| compound | space group | functional | Seebeck tensor component S_aa at 300 K without doping [μV/K] | Seebeck tensor component S_aa at 600 K without doping [μV/K] | Seebeck tensor component S_aa at 900 K without doping [μV/K] | intrinsic Seebeck coefficient along the b axis at 300 K [μV/K] | intrinsic Seebeck coefficient along the b axis at 600 K [μV/K] | intrinsic Seebeck coefficient along the b axis at 900 K [μV/K] |
|---|---|---|---|---|---|---|---|---|
| BaSr₃Ge₂ (barium strontium germanide) | #26 | HSE06+SOC | -62 | -134 | -179 | -611 | -397 | -304 |